Computed values

Within DFT-PBEsol, NbO₂ (I4₁/a) (uniaxially strained by -2.4% along [001], zero transverse strain) is found to have an E_strained − E_unstrained of 9.368 meV per atom and a uniaxial stress (+ tensile, − compressive) of -10.53 GPa.
ordered Cd₀.₇₅Hg₀.₂₅Te (Pm) (-3% [010] uniaxial strain) was studied in Stillinger-Weber (force field), where its E_strained − E_unstrained equals 5.045 meV per atom and its uniaxial stress (+ tensile, − compressive) equals -1.571 GPa.
Within CHGNet 0.3.0 (machine-learned potential), NiCu (C2/m) (+2.4% uniaxial strain along [010]) is found to have an E_strained − E_unstrained of 2.243 meV per atom and a uniaxial stress (+ tensile, − compressive) of 2.514 GPa.
ordered Ge₀.₅Si₀.₅O₂ (Cc) (+1.6% biaxial strain in (001), no Poisson relaxation) was studied in revPBE, where its E_strained − E_unstrained equals 2.097 meV per atom and its average of the two in-plane principal stresses (tension taken as positive) equals 1.302 GPa.
CSi₃ (P3m1) (+2.4% biaxial strain in (0001), no Poisson relaxation) was studied in GFN1-xTB (tight binding), where its E_strained − E_unstrained equals 13.57 meV per atom and its average of the two in-plane principal stresses (tension taken as positive) equals 5.485 GPa.
ordered AlAs₀.₅Sb₀.₅ (R3m) (+2% biaxial strain in (11-20), no Poisson relaxation) was studied in r²SCAN+rVV10, where its E_strained − E_unstrained equals 9.748 meV per atom and its average of the two in-plane principal stresses (tension taken as positive) equals 2.937 GPa.
AuCuSn₂ (P-3m1) (uniaxially strained by +3% along [0001], zero transverse strain) was studied in DFT-PBEsol (remark: doubtful), where its E_strained − E_unstrained equals 8.842 meV per atom.
Within DFT-PBE, In₈SeSTe₆ (Cmm2) (-1.5% [010] uniaxial strain) is found to have an E_strained − E_unstrained of 0.668 meV per atom and a uniaxial stress (+ tensile, − compressive) of -0.437 GPa.
Within PET-OMAD-S (machine-learned potential), NiWMo₂ (Cmm2) (-1.6% [100] uniaxial strain) is found to have an E_strained − E_unstrained of 2.472 meV per atom and a uniaxial stress (+ tensile, − compressive) of -3.478 GPa.
Ge₂Si (I-4m2) ((110) biaxial strain, ε = +2%) was studied in Tersoff (force field), where its E_strained − E_unstrained equals 8.021 meV per atom and its average of the two in-plane principal stresses (tension taken as positive) equals 2.887 GPa.
wurtzite GaAs (P6₃mc) (uniaxially strained by +1.5% along [0001], zero transverse strain) was studied in bond-order (force field), where its E_strained − E_unstrained equals 2.174 meV per atom and its uniaxial stress (+ tensile, − compressive) equals 2.033 GPa.
Within PBE+D4, GaAlAsSb (R3m) ((0001) biaxial strain, ε = +2.4%) is found to have an E_strained − E_unstrained of 11.28 meV per atom and an average of the two in-plane principal stresses (tension taken as positive) of 2.768 GPa.
Within MACE-MPA-0 (machine-learned potential), δ-MoN (P63mc) (+2% biaxial strain in the (0001) plane, other dimensions held) is found to have an E_strained − E_unstrained of 16.71 meV per atom and an average of the two in-plane principal stresses (tension taken as positive) of 12.82 GPa.
HfTiN (Pmn2₁) (uniaxially strained by +3.6% along [010], zero transverse strain) was studied in DFT-PBE, where its E_strained − E_unstrained equals 14.63 meV per atom and its uniaxial stress (+ tensile, − compressive) equals 9.173 GPa.
AlB2-type YB₂ ((0001) biaxial strain, ε = -2%) was studied in PET-MAD-S 1.6 (machine-learned potential), where its E_strained − E_unstrained equals 10.59 meV per atom and its average of the two in-plane principal stresses (tension taken as positive) equals -7.073 GPa.
A 2D sheet of SnPtSe₄ (biaxial strain ε∥ = +1.2%) was studied in PET-OMat-S (machine-learned potential), where its E_strained − E_unstrained equals 2.974 meV per atom and its average in-plane stress (tensile positive) equals 0.929 N/m.